Q: What does DFT-r2SCAN give for GaNi3LaB in P6/mmm, hexagonal?
A: The mean atoms-in-molecules (AIM) charge on La is 1.36 e, the mean atoms-in-molecules (AIM) charge on Ni is -0.32 e, the mean atoms-in-molecules (AIM) charge on Ga is -0.05 e and the mean atoms-in-molecules (AIM) charge on B is -0.36 e.